Br2Cs3N6Rb [P4] / r²SCAN / V/N: 27.0 Å³ per atom
AlCl8Cu2Ga [C2] / PBEsol / V/N: 24.9 Å³ per atom